DFT results

interstitial Ga atom in the vicinity of the a-HfO2/a-InGaZn4O7 interface (amorphous HfO2 layer, 0.1 Å away from interface 2, bonded to 5 oxygen atom(s) when the charge is +3 and 5 when it is +1) was studied in HSE06 (remark: one site in one model; shallow levels aren't counted), where its lowest-formation-energy charge state across the whole amorphous InGaZn4O7 band gap equals 3 e.